| Compound | System | Theory | Remark | Result |
|---|---|---|---|---|
| F* adlayer on a tetragonal MoSi2(110) slab (Mo/Si termination) | periodic surface cell of 1.25 square nanometres | r2SCAN+rVV10//rev-vdW-DF2 | not checked against measurements; at best metastable in rev-vdW-DF2 | mean formation energy per adsorbate (16.8 per nm², against F2(g)) -3.38 eV |
| one adsorbed Rh atom on an Ir(111) substrate | before reaction with the surface | DFT (PBEsol) | the same calculation in r2SCAN+rVV10 missed its lab check | binding energy against the free atom (positive if bound) 5.27 eV |